Computed values

crystal, symmetry, case, theory, remark, result
cubic ZnTe, -, "zinc vacancy neighboring hydrogen in an interstitial position (V_Zn–H_i), in its lowest form at each charge", DD-r²SCAN, not checked against measurements, "minimum principal component of the elastic dipole tensor, charge state -1, Fermi level at the valence band maximum (positive for expansion) -3.5 eV; second-largest principal value of the elastic dipole tensor Pij at q = -1 with the Fermi level at the valence band edge (positive sign for expansion) -1.7 eV; maximum principal elastic dipole, charge -1, EF − E_VBM = 0 (positive for expansion) -1.7 eV"
α-Ge, -, "substitutional silicon atom neighboring hydrogen in an interstitial position (Si_Ge–H_i), in its lowest form at each charge", DD-r²SCAN, -, "minimum principal component of the elastic dipole tensor, charge state -1, Fermi level at the valence band maximum (positive for expansion) -0.7 eV; second-largest principal value of the elastic dipole tensor Pij at q = -1 with the Fermi level at the valence band edge (positive sign for expansion) 0.8 eV; maximum principal elastic dipole, charge -1, EF − E_VBM = 0 (positive for expansion) 0.8 eV"
ZB GaAs, -, "silicon-for-gallium substitution neighboring a gallium vacancy (Si_Ga–V_Ga), in its lowest form at each charge", r2SCAN, -, "minimum principal component of the elastic dipole tensor, charge state -1, Fermi level at the valence band maximum (positive for expansion) -12.6 eV; second-largest principal value of the elastic dipole tensor Pij at q = -1 with the Fermi level at the valence band edge (positive sign for expansion) -6.6 eV; maximum principal elastic dipole, charge -1, EF − E_VBM = 0 (positive for expansion) -5.2 eV"
wurtzite AlN, P63mc, "zirconium-for-aluminum substitution neighboring the nitrogen self-interstitial (Zr_Al–N_i), in its lowest form at each charge", DD-r²SCAN, not checked against measurements, "minimum principal component of the elastic dipole tensor for q = 0 (positive = expansive) 12.5 eV; intermediate principal elastic dipole component, charge 0 (sign convention: positive = expansive) 30.4 eV; maximum eigenvalue of the elastic dipole tensor Pij for q = 0 (positive = expansive) 31.5 eV"
θ-Al2O3, C2/m, "gallium-for-aluminum substitution neighboring an oxygen vacancy (Ga_Al–V_O), in its lowest form at each charge", DD-r²SCAN, the supercell may bias an open shell's anisotropy; not checked against measurements, "minimum principal component of the elastic dipole tensor, charge state -1, Fermi level at the valence band maximum (positive for expansion) -3.8 eV; second-largest principal value of the elastic dipole tensor Pij at q = -1 with the Fermi level at the valence band edge (positive sign for expansion) 5.6 eV; maximum principal elastic dipole, charge -1, EF − E_VBM = 0 (positive for expansion) 8.2 eV"
4H-SiC, P63mc, "magnesium-for-silicon substitution neighboring the carbon self-interstitial (Mg_Si–C_i), in its lowest form at each charge", DD-r²SCAN, not checked against measurements, "minimum principal component of the elastic dipole tensor for q = 0 (positive = expansive) 15.5 eV; intermediate principal elastic dipole component, charge 0 (sign convention: positive = expansive) 23.2 eV; maximum eigenvalue of the elastic dipole tensor Pij for q = 0 (positive = expansive) 37.6 eV"
rutile SnO2, P42/mnm, "antimony-for-tin substitution neighboring a tin vacancy (Sb_Sn–V_Sn), in its lowest form at each charge", HSE06, not checked against measurements, "minimum principal component of the elastic dipole tensor, charge state -3, Fermi level at the valence band maximum (positive for expansion) 5.7 eV; second-largest principal value of the elastic dipole tensor Pij at q = -3 with the Fermi level at the valence band edge (positive sign for expansion) 8.7 eV; maximum principal elastic dipole, charge -3, EF − E_VBM = 0 (positive for expansion) 8.7 eV"
rutile GeO2, P42/mnm, "arsenic-for-germanium substitution neighboring a nitrogen-for-oxygen substitution (As_Ge–N_O), in its lowest form at each charge", r2SCAN, not checked against measurements, "minimum principal component of the elastic dipole tensor for q = 0 (positive = expansive) 0.6 eV; intermediate principal elastic dipole component, charge 0 (sign convention: positive = expansive) 1.0 eV; maximum eigenvalue of the elastic dipole tensor Pij for q = 0 (positive = expansive) 2.0 eV"